Relaxed structures from a DFT study of Mn on Ge's site at the Lomer edge dislocation in Ge (Fd-3m)

They can include metastable forms and reference structures, such as a clean host or a free molecule. Learned potentials proposed many of the starting structures, and made any amorphous part.

The defect in the dipole's cell (Ge559Mn, net moment 4.9 μB), relaxed in r2SCAN:
560
Lattice="19.962 -20.1924 -2.0262 19.9653 20.1924 1.9898 0 0 16.0607" pbc="T T T"
Ge 30.611 -4.774 -0.139
Ge 27.773 -0.544 -0.057
Ge 33.456 -0.544 -0.061
Ge 20.056 -18.035 -0.019
Ge 22.157 -16.591 -0.023
Ge 18.184 -16.539 -0.015
Ge 20.503 -12.268 -0.022
Ge 24.508 -12.27 -0.025
Ge 16.6 -12.211 -0.018
Ge 12.662 -12.088 -0.014
Ge 10.646 -10.769 -0.009
Ge 14.672 -10.768 -0.016
Ge 18.572 -10.791 -0.02
Ge 22.509 -10.815 -0.025
Ge 26.57 -10.843 -0.027
Ge 8.64 -6.78 -0.006
Ge 12.638 -6.779 -0.012
Ge 16.52 -6.611 -0.017
Ge 20.4 -6.485 -0.025
Ge 24.443 -6.437 -0.03
Ge 28.586 -6.301 -0.015
Ge 32.636 -6.302 -0.016
Ge 10.64 -5.485 -0.008
Ge 6.774 -5.274 -0.006
Ge 14.508 -5.272 -0.012
Ge 18.359 -5.055 -0.021
Ge 22.343 -5.026 -0.027
Ge 26.416 -4.942 -0.045
Ge 34.805 -4.945 -0.049
Ge 9.393 -1.319 -0.009
Ge 11.885 -1.319 -0.007
Ge 5.638 -0.826 -0.002
Ge 15.64 -0.824 -0.016
Ge 1.611 -0.745 0
Ge 19.674 -0.743 -0.02
Ge 23.718 -0.684 -0.026
Ge 37.504 -0.684 -0.038
Ge 30.615 -3.279 1.923
Ge 32.975 -1.958 1.949
Ge 19.681 -19.443 1.987
Ge 22.342 -15.158 1.986
Ge 18.371 -15.126 1.991
Ge 20.406 -13.693 1.987
Ge 24.428 -13.737 1.983
Ge 16.527 -13.581 1.99
Ge 10.64 -9.432 1.998
Ge 14.666 -9.428 1.991
Ge 18.571 -9.397 1.988
Ge 22.512 -9.361 1.981
Ge 26.574 -9.346 1.986
Ge 30.609 -9.328 1.978
Ge 8.626 -8.112 2.002
Ge 12.66 -8.111 1.996
Ge 16.597 -7.982 1.991
Ge 20.499 -7.914 1.984
Ge 24.51 -7.91 1.977
Ge 28.575 -7.828 1.974
Ge 10.639 -4.182 1.999
Ge 6.863 -3.911 2.002
Ge 14.414 -3.911 1.995
Ge 18.166 -3.637 1.985
Ge 22.158 -3.59 1.979
Ge 26.282 -3.485 1.968
Ge 34.943 -3.489 1.965
Ge 8.865 -2.608 1.999
Ge 12.412 -2.608 2.001
Ge 5.187 -2.224 2.005
Ge 16.093 -2.221 1.992
Ge 20.051 -2.151 1.988
Ge 24.081 -2.104 1.981
Ge 37.142 -2.106 1.967
Ge 28.252 -1.957 1.954
Ge 8.275 1.969 2.002
Ge 13.007 1.968 1.996
Ge 4.111 2.111 2.006
Ge 17.174 2.109 1.992
Ge 21.198 2.154 1.988
Ge 25.14 2.231 1.99
Ge 36.087 2.234 1.978
Ge 28.843 2.597 1.964
Ge 32.387 2.598 1.969
Ge 10.639 3.242 1.998
Ge 6.305 3.496 2.001
Ge 14.978 3.493 1.997
Ge 19.095 3.597 1.995
Ge 23.077 3.649 1.997
Ge 26.84 3.902 1.982
Ge 34.391 3.904 1.975
Ge 30.616 4.174 1.976
Ge 8.623 7.833 1.999
Ge 12.667 7.831 1.997
Ge 16.745 7.918 1.996
Ge 20.75 7.919 1.993
Ge 24.654 7.978 1.986
Ge 28.591 8.103 1.982
Ge 10.645 9.344 1.994
Ge 14.681 9.346 1.996
Ge 18.743 9.372 1.994
Ge 22.682 9.396 1.989
Ge 26.585 9.421 1.987
Ge 24.727 13.578 1.988
Ge 20.851 13.701 1.993
Ge 16.814 13.75 1.993
Ge 22.892 15.132 1.989
Ge 18.913 15.161 1.989
Ge 20.051 -18.037 3.996
Ge 22.154 -16.593 3.991
Ge 18.175 -16.547 3.994
Ge 20.504 -12.265 3.993
Ge 24.506 -12.273 3.993
Ge 16.599 -12.21 3.998
Ge 12.661 -12.088 4.001
Ge 10.646 -10.769 4.006
Ge 14.671 -10.769 3.999
Ge 18.571 -10.791 3.996
Ge 22.51 -10.813 3.99
Ge 26.568 -10.848 3.991
Ge 8.639 -6.78 4.009
Ge 12.638 -6.779 4.003
Ge 16.521 -6.611 3.998
Ge 20.403 -6.485 3.99
Ge 24.439 -6.443 3.986
Ge 28.567 -6.303 3.98
Ge 32.655 -6.306 3.979
Ge 10.64 -5.484 4.007
Ge 6.772 -5.274 4.01
Ge 14.509 -5.272 4.004
Ge 18.362 -5.055 3.994
Ge 22.346 -5.025 3.989
Ge 26.411 -4.945 3.982
Ge 34.81 -4.948 3.977
Ge 30.611 -4.758 3.972
Ge 9.392 -1.319 4.006
Ge 11.885 -1.319 4.008
Ge 5.634 -0.827 4.012
Ge 15.643 -0.825 3.999
Ge 1.603 -0.747 4.014
Ge 19.681 -0.745 3.994
Ge 23.73 -0.689 3.989
Ge 37.492 -0.691 3.977
Ge 27.838 -0.557 3.975
Ge 33.39 -0.558 3.97
Ge 7.862 0.551 4.01
Ge 13.416 0.551 4.003
Ge 3.759 0.692 4.013
Ge 17.524 0.691 4
Ge 21.575 0.747 3.997
Ge 25.613 0.829 3.991
Ge 35.617 0.83 3.978
Ge 29.368 1.317 3.98
Ge 31.863 1.316 3.983
Ge 10.643 4.777 4.006
Ge 6.439 4.958 4.009
Ge 14.847 4.956 4.004
Ge 18.909 5.03 4.002
Ge 22.884 5.061 4.001
Ge 26.743 5.265 3.987
Ge 34.481 5.268 3.981
Ge 30.613 5.476 3.984
Ge 8.593 6.312 4.006
Ge 12.692 6.311 4.004
Ge 16.821 6.451 4.004
Ge 20.849 6.494 4.003
Ge 24.732 6.607 3.995
Ge 28.615 6.772 3.991
Ge 32.614 6.773 3.984
Ge 14.682 10.843 4.01
Ge 18.742 10.825 4.002
Ge 22.681 10.791 3.997
Ge 26.582 10.762 3.994
Ge 24.655 12.206 3.995
Ge 16.744 12.278 3.998
Ge 20.755 12.272 3.999
Ge 12.681 12.363 3.998
Ge 23.079 16.55 3.998
Ge 19.095 16.597 3.997
Ge 21.202 18.038 3.995
Ge 19.681 -19.444 6.004
Ge 22.339 -15.161 6
Ge 18.37 -15.127 5.999
Ge 20.405 -13.694 5.998
Ge 24.425 -13.742 5.997
Ge 16.527 -13.582 6.005
Ge 10.641 -9.432 6.013
Ge 14.667 -9.427 6.006
Ge 18.572 -9.396 6.003
Ge 22.512 -9.362 5.997
Ge 26.578 -9.339 5.996
Ge 30.609 -9.329 5.994
Ge 8.625 -8.112 6.018
Ge 12.66 -8.11 6.011
Ge 16.598 -7.982 6.006
Ge 20.5 -7.913 6
Ge 24.51 -7.909 5.996
Ge 28.585 -7.814 5.995
Ge 10.639 -4.182 6.014
Ge 6.862 -3.911 6.017
Ge 14.415 -3.91 6.01
Ge 18.169 -3.638 6
Ge 22.161 -3.592 5.997
Ge 26.282 -3.489 5.995
Ge 34.942 -3.493 5.992
Ge 30.615 -3.244 5.993
Ge 8.865 -2.608 6.014
Ge 12.413 -2.608 6.016
Ge 5.185 -2.224 6.02
Ge 16.094 -2.221 6.008
Ge 20.053 -2.152 6.004
Ge 24.083 -2.103 6
Ge 37.14 -2.106 5.987
Ge 28.252 -1.959 5.996
Ge 32.975 -1.96 5.991
Ge 8.274 1.968 6.017
Ge 13.007 1.967 6.011
Ge 4.108 2.11 6.02
Ge 17.177 2.108 6.007
Ge 21.202 2.152 6.003
Ge 25.157 2.219 6
Ge 36.069 2.222 5.988
Ge 28.841 2.601 5.99
Ge 32.389 2.602 5.995
Ge 10.639 3.24 6.013
Ge 6.303 3.495 6.016
Ge 14.979 3.492 6.012
Ge 19.098 3.595 6.009
Ge 23.086 3.64 6.007
Ge 26.841 3.907 5.998
Ge 34.39 3.908 5.99
Ge 30.616 4.177 5.994
Ge 8.623 7.83 6.015
Ge 12.667 7.829 6.013
Ge 16.747 7.915 6.014
Ge 20.749 7.921 6.008
Ge 24.655 7.978 6.002
Ge 28.592 8.103 5.997
Ge 10.645 9.342 6.011
Ge 14.683 9.341 6.014
Ge 18.742 9.373 6.009
Ge 22.683 9.396 6.004
Ge 26.586 9.421 6.003
Ge 24.725 13.578 6.002
Ge 16.818 13.744 6.008
Ge 20.849 13.7 6.007
Ge 22.889 15.132 6.004
Ge 18.91 15.162 6.005
Ge 20.054 -18.036 8.012
Ge 22.155 -16.593 8.007
Ge 18.183 -16.539 8.005
Ge 20.502 -12.268 8.008
Ge 24.505 -12.274 8.002
Ge 16.599 -12.211 8.013
Ge 12.662 -12.088 8.016
Ge 10.646 -10.769 8.022
Ge 14.671 -10.769 8.014
Ge 18.571 -10.791 8.01
Ge 22.508 -10.815 8.005
Ge 26.568 -10.848 8
Ge 8.639 -6.78 8.024
Ge 12.639 -6.779 8.018
Ge 16.522 -6.611 8.013
Ge 20.403 -6.485 8.006
Ge 24.44 -6.443 8.005
Ge 28.567 -6.303 8.009
Ge 32.655 -6.306 8.007
Ge 10.64 -5.484 8.022
Ge 6.772 -5.274 8.025
Ge 14.509 -5.272 8.019
Ge 18.362 -5.055 8.01
Ge 22.346 -5.025 8.008
Ge 26.411 -4.945 8.01
Ge 34.81 -4.948 8.005
Ge 30.611 -4.758 8.014
Ge 9.392 -1.319 8.021
Ge 11.885 -1.319 8.023
Ge 5.634 -0.827 8.027
Ge 15.643 -0.825 8.014
Ge 1.603 -0.747 8.03
Ge 19.681 -0.745 8.01
Ge 23.73 -0.689 8.009
Ge 37.492 -0.691 7.997
Ge 27.839 -0.558 8.016
Ge 33.39 -0.558 8.012
Ge 7.862 0.551 8.024
Ge 13.416 0.551 8.019
Ge 3.759 0.692 8.028
Ge 17.524 0.691 8.016
Ge 21.574 0.748 8.013
Ge 25.613 0.829 8.01
Ge 35.617 0.83 7.997
Ge 29.368 1.317 8.003
Ge 31.864 1.317 8.006
Ge 10.643 4.775 8.021
Ge 6.439 4.957 8.023
Ge 14.848 4.955 8.018
Ge 18.911 5.028 8.016
Ge 22.884 5.06 8.009
Ge 26.743 5.265 8.006
Ge 34.481 5.268 8
Ge 30.613 5.476 8.003
Ge 8.593 6.31 8.021
Ge 12.692 6.308 8.019
Ge 16.824 6.446 8.018
Ge 20.849 6.493 8.014
Ge 24.732 6.606 8.01
Ge 28.615 6.771 8.006
Ge 32.613 6.772 7.999
Ge 14.678 10.85 8.019
Ge 18.742 10.824 8.018
Ge 22.68 10.791 8.012
Ge 26.582 10.762 8.009
Ge 24.654 12.207 8.01
Ge 16.744 12.278 8.018
Ge 20.753 12.273 8.014
Ge 12.67 12.376 8.019
Ge 23.077 16.549 8.013
Ge 19.093 16.594 8.015
Ge 21.199 18.037 8.011
Ge 19.688 -19.444 10.019
Ge 22.342 -15.158 10.015
Ge 18.37 -15.128 10.018
Ge 20.404 -13.695 10.015
Ge 24.428 -13.737 10.012
Ge 16.527 -13.582 10.021
Ge 10.64 -9.432 10.028
Ge 14.666 -9.428 10.021
Ge 18.571 -9.397 10.018
Ge 22.511 -9.362 10.012
Ge 26.573 -9.347 10.005
Ge 30.608 -9.329 10.01
Ge 8.625 -8.112 10.032
Ge 12.66 -8.111 10.026
Ge 16.597 -7.982 10.021
Ge 20.498 -7.914 10.015
Ge 24.51 -7.911 10.015
Ge 28.574 -7.829 10.015
Ge 10.639 -4.182 10.029
Ge 6.863 -3.911 10.032
Ge 14.415 -3.91 10.025
Ge 18.167 -3.637 10.016
Ge 22.159 -3.59 10.014
Ge 26.282 -3.485 10.021
Ge 34.943 -3.489 10.018
Ge 8.865 -2.608 10.029
Ge 12.412 -2.608 10.031
Ge 5.187 -2.224 10.035
Ge 16.093 -2.221 10.023
Ge 20.051 -2.152 10.02
Ge 24.081 -2.104 10.02
Ge 37.142 -2.107 10.007
Ge 28.253 -1.958 10.038
Ge 32.974 -1.958 10.034
Ge 8.274 1.968 10.032
Ge 13.006 1.967 10.026
Ge 4.11 2.11 10.035
Ge 17.174 2.109 10.022
Ge 21.198 2.154 10.019
Ge 25.14 2.23 10.009
Ge 36.086 2.234 9.997
Ge 28.843 2.596 10.017
Ge 32.387 2.598 10.022
Ge 10.639 3.24 10.028
Ge 6.304 3.495 10.031
Ge 14.978 3.492 10.027
Ge 19.095 3.595 10.025
Ge 23.077 3.648 10.017
Ge 26.84 3.902 10.014
Ge 34.391 3.904 10.006
Ge 30.615 4.174 10.012
Ge 8.623 7.83 10.028
Ge 12.667 7.828 10.026
Ge 16.747 7.914 10.023
Ge 20.751 7.918 10.022
Ge 24.654 7.977 10.017
Ge 28.591 8.103 10.013
Ge 10.645 9.341 10.03
Ge 14.683 9.341 10.023
Ge 18.743 9.371 10.025
Ge 22.682 9.395 10.019
Ge 26.585 9.421 10.017
Ge 24.725 13.578 10.018
Ge 16.818 13.744 10.027
Ge 20.849 13.7 10.023
Ge 22.889 15.132 10.021
Ge 18.91 15.162 10.024
Ge 30.616 -3.28 10.063
Ge 20.056 -18.035 12.026
Ge 22.157 -16.592 12.023
Ge 18.18 -16.543 12.025
Ge 20.503 -12.268 12.024
Ge 24.508 -12.27 12.02
Ge 16.6 -12.21 12.028
Ge 12.662 -12.088 12.031
Ge 10.646 -10.77 12.036
Ge 14.671 -10.769 12.029
Ge 18.572 -10.791 12.026
Ge 22.508 -10.815 12.021
Ge 26.57 -10.843 12.019
Ge 8.64 -6.78 12.039
Ge 12.638 -6.779 12.033
Ge 16.52 -6.611 12.027
Ge 20.401 -6.485 12.02
Ge 24.443 -6.437 12.02
Ge 28.585 -6.301 12.003
Ge 32.636 -6.302 12.003
Ge 10.64 -5.485 12.037
Ge 6.773 -5.274 12.04
Ge 14.508 -5.272 12.034
Ge 18.359 -5.055 12.026
Ge 22.343 -5.026 12.024
Ge 26.415 -4.942 12.036
Ge 34.805 -4.945 12.032
Ge 9.392 -1.319 12.037
Ge 11.885 -1.319 12.038
Ge 5.637 -0.826 12.043
Ge 15.639 -0.824 12.029
Ge 1.611 -0.745 12.044
Ge 19.673 -0.743 12.025
Ge 23.718 -0.683 12.024
Ge 37.503 -0.685 12.013
Ge 27.773 -0.544 12.048
Ge 33.455 -0.545 12.044
Ge 7.864 0.552 12.04
Ge 13.414 0.552 12.034
Ge 3.764 0.693 12.043
Ge 17.519 0.692 12.03
Ge 21.567 0.748 12.028
Ge 25.591 0.846 12.011
Ge 35.638 0.847 11.998
Ge 29.362 1.291 12.02
Ge 31.87 1.291 12.023
Ge 10.643 4.777 12.036
Ge 6.439 4.958 12.038
Ge 14.847 4.956 12.034
Ge 18.908 5.03 12.031
Ge 22.884 5.058 12.027
Ge 26.742 5.263 12.021
Ge 34.482 5.266 12.015
Ge 30.613 5.478 12.017
Ge 8.593 6.312 12.037
Ge 12.692 6.311 12.035
Ge 16.82 6.451 12.033
Ge 20.849 6.492 12.031
Ge 24.731 6.606 12.025
Ge 28.613 6.771 12.021
Ge 32.615 6.772 12.014
Ge 14.681 10.843 12.028
Ge 18.743 10.824 12.033
Ge 22.681 10.79 12.026
Ge 26.582 10.762 12.024
Ge 24.655 12.206 12.025
Ge 16.744 12.277 12.036
Ge 20.754 12.272 12.03
Ge 12.68 12.363 12.04
Ge 23.079 16.55 12.029
Ge 19.096 16.596 12.033
Ge 21.202 18.038 12.027
Ge 30.609 -4.774 12.125
Ge 19.689 -19.443 14.034
Ge 22.343 -15.158 14.031
Ge 18.37 -15.128 14.033
Ge 20.405 -13.694 14.031
Ge 24.428 -13.737 14.028
Ge 16.528 -13.582 14.035
Ge 10.64 -9.432 14.043
Ge 14.667 -9.428 14.036
Ge 18.572 -9.396 14.033
Ge 22.512 -9.361 14.027
Ge 26.58 -9.337 14.026
Ge 30.609 -9.32 14.024
Ge 8.625 -8.112 14.048
Ge 12.66 -8.111 14.042
Ge 16.597 -7.982 14.036
Ge 20.499 -7.913 14.03
Ge 24.511 -7.91 14.026
Ge 28.58 -7.811 14.025
Ge 10.639 -4.182 14.044
Ge 6.866 -3.911 14.048
Ge 14.411 -3.911 14.04
Ge 18.157 -3.638 14.031
Ge 22.135 -3.588 14.027
Ge 26.249 -3.443 14.025
Ge 34.975 -3.445 14.022
Mn 30.614 -3.059 14.023
Ge 8.867 -2.608 14.044
Ge 12.411 -2.608 14.046
Ge 16.087 -2.22 14.038
Ge 20.037 -2.151 14.034
Ge 24.052 -2.11 14.03
Ge 37.171 -2.112 14.018
Ge 28.22 -1.954 14.027
Ge 33.006 -1.954 14.022
Ge 8.275 1.969 14.047
Ge 13.006 1.969 14.041
Ge 17.174 2.11 14.037
Ge 21.198 2.155 14.034
Ge 25.144 2.225 14.03
Ge 36.082 2.228 14.018
Ge 28.846 2.596 14.021
Ge 32.384 2.597 14.026
Ge 10.639 3.241 14.044
Ge 6.305 3.496 14.046
Ge 14.978 3.493 14.042
Ge 19.095 3.596 14.04
Ge 23.081 3.644 14.037
Ge 26.842 3.899 14.029
Ge 34.389 3.901 14.021
Ge 30.616 4.176 14.025
Ge 8.623 7.833 14.044
Ge 12.667 7.831 14.042
Ge 16.744 7.918 14.041
Ge 20.75 7.919 14.037
Ge 24.654 7.977 14.032
Ge 28.591 8.103 14.028
Ge 10.644 9.344 14.046
Ge 14.68 9.346 14.042
Ge 18.743 9.372 14.04
Ge 22.682 9.396 14.035
Ge 26.584 9.421 14.033
Ge 24.727 13.578 14.032
Ge 20.851 13.701 14.037
Ge 16.814 13.75 14.043
Ge 22.891 15.132 14.036
Ge 18.913 15.161 14.04
Ge 5.193 -2.223 14.051
Ge 4.111 2.111 14.05
Ge 13.415 0.552 16.049
Ge 17.52 0.692 16.046
Ge 21.567 0.748 16.043
Ge 35.639 0.848 16.039
Ge 29.362 1.291 16.025
Ge 31.87 1.29 16.028
Ge 14.847 4.956 16.049
Ge 18.908 5.031 16.046
Ge 22.884 5.059 16.043
Ge 26.742 5.263 16.033
Ge 34.482 5.266 16.028
Ge 30.613 5.478 16.03
Ge 16.82 6.451 16.049
Ge 20.849 6.492 16.047
Ge 24.731 6.606 16.04
Ge 28.613 6.771 16.036
Ge 32.615 6.772 16.029
Ge 18.742 10.825 16.048
Ge 22.681 10.791 16.042
Ge 26.581 10.762 16.039
Ge 14.675 10.852 16.049
Ge 24.655 12.207 16.041
Ge 16.744 12.278 16.048
Ge 20.754 12.273 16.045
Ge 12.675 12.38 16.05
Ge 19.119 16.599 16.046
Ge 23.088 16.55 16.044
Ge 21.216 18.038 16.042
Ge 7.864 0.552 16.055
Ge 3.764 0.693 16.059
Ge 25.591 0.846 16.052
Ge 10.643 4.778 16.051
Ge 6.44 4.959 16.054
Ge 8.593 6.313 16.052
Ge 12.692 6.312 16.05
